DFT results

When the dissociation of adsorbed CH3C(CH3)N into adsorbed CH3C(CH2)N and H on the Ni/Si-terminated NiSi(111) surface is calculated with rev-vdW-DF2 (remark: not checked against measurements), the ΔE_rxn (species adsorbed separately) is -0.45 eV.
We ran rev-vdW-DF2 on Al(CH3)F* -> Al(CH3)* + F* on γ-TiAl(110) with Al termination (remark: this method puts whole depositions too far uphill) and found that its ΔE_rxn (species adsorbed separately) is 0.30 eV.
We ran optB88-vdW//rev-vdW-DF2 on the elementary step CNH* + * → CN* + H* on Ru(10-15) (remark: not checked against measurements) and found that its ΔE_rxn (species adsorbed separately) is -0.19 eV.
When the reaction C4H11OSi* + H2 → SiMe3(OMe) + H* at a full inhibitor layer of methoxytrimethylsilane (bound by SiMe3(OMe) → SiC4H11O* + ½ H2; 2.6 per nm²) on bare Mo(110) (1.54 nm² cell) is calculated with RPBE//r2SCAN+rVV10 (remark: r2SCAN+rVV10 missed its lab check on layers' densities and losses), the final-state energy with products adsorbed, relative to reactants at infinite separation is -0.22 eV, the overall reaction energy, separated reactants to separated products is -1.17 eV and the product desorption energy is -0.95 eV.